| crystal | symmetry | system | functional | remark | energy of the pair relative to the two isolated defects [eV] |
|---|---|---|---|---|---|
| triclinic Na3Sr3La3O2F16 | P1 | pair in the close arrangement | vdW-DF-cx | doubtful: it includes the strain energy of another functional's geometry | -2.179 |
| orthorhombic Sr2TaNb4CO8 | Fmm2 | middle impurity pair | DFT-PBEsol | doubtful | 0.014 |
| triclinic Ga7AlSiAs7 | P1 | pair in the close arrangement | DFT (LDA) | doubtful: it includes the strain energy of another functional's geometry | 0.014 |
| monoclinic Rb2Sr4Bi2O9F | Cm | two solute atoms far from each other | DFT-HSE06 | doubtful: it includes the strain energy of another functional's geometry | -2.238 |
| orthorhombic Ga6Al2P2SiSb5 | Amm2 | two solute atoms far from each other | DFT (LDA) | doubtful: it includes the strain energy of another functional's geometry | 0.076 |
| triclinic Cu4Hg2Sn2Te7I | P1 | middle impurity pair | DFT (LDA) | doubtful: it includes the strain energy of another functional's geometry | -0.002 |
| triclinic Al16P10SiAs5 | P1 | middle impurity pair | vdW-DF2 | doubtful: it includes the strain energy of another functional's geometry | -0.116 |
| cubic Ir4ZnSn7 | Fd-3m | two solute atoms far from each other | DFT-HSE06 | doubtful: it includes the strain energy of another functional's geometry | -0.086 |
| monoclinic Cu4Zn2Sn2CSe7 | Cm | middle impurity pair | mBEEF | doubtful: it includes the strain energy of another functional's geometry | 0.138 |
| monoclinic Ti4In9Hg | Pm | middle impurity pair | DFT-PBEsol | doubtful: the reference from which the result counts may be unsound | 0.003 |
| orthorhombic In2Al6SnSb7 | Imm2 | middle impurity pair | SCAN+rVV10 | doubtful: it includes the strain energy of another functional's geometry | -0.203 |
| tetragonal Ca2Ta25C27 | I4/mmm | middle impurity pair | DFT-PBEsol | doubtful | 0.456 |